Compound	Case	Method	Remark	Energy relative to the polar Pca21 film [meV per formula unit]
Hf₀.₅Zr₀.₅O₂, polar orthorhombic phase (Pca21)	-1% biaxial strain relative to the polar phase's (001) plane, lowest-energy orientation for this phase, one Hf₁₆Zr₁₆O₆₄ SQS cell	PBEsol	not checked against measurements	0.0
antipolar orthorhombic (Pbca) HfO2 with Mg on 3.12% of the cation sites and compensating vacancies on 1.56% of the O sites	clamped to the polar phase's (001) plane at 0% biaxial strain, in its own lowest orientation, one quasi-random Hf31MgO63 cell	r²SCAN+rVV10	not checked against measurements	-14.9
m-phase ZrO₂ (P21/c) with a cerium content of 6.25% of all cations	+1% biaxial strain relative to the polar phase's (001) plane, lowest-energy orientation for this phase, one Zr₃₀Ce₂O₆₄ SQS cell	LDA	not checked against measurements	-27.5
monoclinic (P21/c) HfO2	clamped to the polar phase's (101) plane at +2% biaxial strain, in its own lowest orientation	HSE06 on r²SCAN+rVV10 geometries	not checked against measurements	39.4
Si-substituted HfO₂ with the tetragonal P42/nmc structure and an Si cation fraction of 6.25%	-1% biaxial strain relative to the polar phase's (111) plane, lowest-energy orientation for this phase, one Hf₃₀Si₂O₆₄ SQS cell	r2SCAN	the same calculation in r2SCAN+rVV10 missed its lab check; the tetragonal cell is distorted, and is tetragonal only on average	-28.6
monoclinic (P21/c) ZrO2 with Ti on 6.25% of the cation sites	clamped to the polar phase's (001) plane at -1% biaxial strain, in its own lowest orientation, one quasi-random Zr30Ti2O64 cell	r²SCAN+rVV10	not checked against measurements	-31.2
polar Pca2₁ ZrO₂ containing Ca on 3.12% of cation sites together with compensating O-site vacancies on 1.56% of O sites	+1% biaxial strain relative to the polar phase's (111) plane, lowest-energy orientation for this phase, one Zr₃₁CaO₆₃ SQS cell	r2SCAN	not checked against measurements	0.0
P21/c-phase HfO₂ with an uncompensated oxygen-vacancy concentration of 1.56% of oxygen sites	epitaxially constrained to the polar phase's +2% biaxially strained (001) plane, in its own most stable orientation, Hf₃₂O₆₃ cell	LDA	not checked against measurements	-75.6
P42/nmc tetragonal Hf₀.₅Zr₀.₅O₂, Ca on 3.12% of cation sites, compensating O vacancies on 1.56% of O sites	0% biaxial strain relative to the polar phase's (001) plane, lowest-energy orientation for this phase, one Zr₁₆Hf₁₅CaO₆₃ SQS cell	PBEsol	the same calculation in r2SCAN+rVV10 missed its lab check	41.0
Hf₀.₅Zr₀.₅O₂ (Pca2₁) doped with Ce at 6.25% of the cation sublattice	-1% biaxial strain relative to the polar phase's (001) plane, lowest-energy orientation for this phase, one Hf₁₅Zr₁₅Ce₂O₆₄ SQS cell	r²SCAN+rVV10	not checked against measurements	0.0
polar Pca2₁ Hf₀.₅Zr₀.₅O₂ containing Sc on 6.25% of cation sites together with compensating O-site vacancies on 1.56% of O sites	-1% biaxial strain relative to the polar phase's (111) plane, lowest-energy orientation for this phase, one Hf₁₅Zr₁₅Sc₂O₆₃ SQS cell	LDA	not checked against measurements	-0.6
P42/nmc tetragonal Hf₀.₅Zr₀.₅O₂, Y on 6.25% of cation sites, compensating O vacancies on 1.56% of O sites	-3% biaxial strain relative to the polar phase's (111) plane, lowest-energy orientation for this phase, one Hf₁₅Zr₁₅Y₂O₆₃ SQS cell	r²SCAN+rVV10	this method missed its lab check; the tetragonal cell is distorted, and is tetragonal only on average	-41.8
O-deficient, Sr-doped monoclinic ZrO₂ (P21/c), 3.12% of cation sites holding Sr and 1.56% of O sites empty for charge neutrality	-1% biaxial strain relative to the polar phase's (001) plane, lowest-energy orientation for this phase, one Zr₃₁SrO₆₃ SQS cell	LDA	not checked against measurements	-17.1
Sc:ZrO₂ in the antipolar Pbca phase, 6.25 cation% Sc, with compensating V_O on 1.56% of O sites	+3% biaxial strain relative to the polar phase's (111) plane, lowest-energy orientation for this phase, one Zr₃₀Sc₂O₆₃ SQS cell	r2SCAN	not checked against measurements; the polar phase is strongly distorted	12.4
polar Pca2₁ Hf₀.₅Zr₀.₅O₂ containing Al on 6.25% of cation sites together with compensating O-site vacancies on 1.56% of O sites	-1% biaxial strain relative to the polar phase's (111) plane, lowest-energy orientation for this phase, one Hf₁₅Zr₁₅Al₂O₆₃ SQS cell	r²SCAN+rVV10	not checked against measurements	0.0
Ga:Hf₀.₅Zr₀.₅O₂ in the antipolar Pbca phase, 6.25 cation% Ga, with compensating V_O on 1.56% of O sites	0% biaxial strain relative to the polar phase's (001) plane, lowest-energy orientation for this phase, one Hf₁₅Zr₁₅Ga₂O₆₃ SQS cell	HSE06 on r²SCAN+rVV10 geometries	not checked against measurements	7.2